the reaction Ru(C2H5)Cp(CO)2* → Ru(CH3CH)Cp(CO)2* + H* on Ru(10-15) precovered with 8.9 O per nm² (1.69 nm² cell) was studied in r2SCAN+rVV10//rev-vdW-DF2 (remark: the same calculation in rev-vdW-DF2 missed its lab check on clean surfaces' barriers; the layer rearranges into a higher form than its reference, and a lower one may exist; the layer has a lower arrangement that the search missed; the search may have missed a lower arrangement of the layer), where its activation barrier from the adsorbed reactant equals 0.93 eV.
Within r2SCAN+rVV10//rev-vdW-DF2, the elementary step *CH3O → *CH3 + *O on the Si/Ti-terminated (131) facet of TiSi2 (C54 structure, a < b < c) (remark: the same calculation in rev-vdW-DF2 missed its lab check) is found to have an activation barrier from the adsorbed reactant of 1.44 eV.
Within r2SCAN+rVV10//rev-vdW-DF2, the reaction Cu(dmap)* → Cu(CH3N(CH3)CH2C(CH3)O)* + H* on Al/Cu-terminated θ-CuAl2(101) (dmap: 1-dimethylamino-2-propoxide) (remark: the same calculation in rev-vdW-DF2 missed its lab check; the barrier may be too low, as DFT didn't follow the whole path) is found to have an activation barrier from the adsorbed reactant of 1.82 eV.
the reaction CuCl* → Cu* + Cl* on Al/Cu-terminated η2-CuAl(001) (axes b < c < a) was studied in RPBE//rev-vdW-DF2, where its activation barrier from the adsorbed reactant equals 0.48 eV and its energy of the transition state relative to the gas-phase reactant equals -2.36 eV.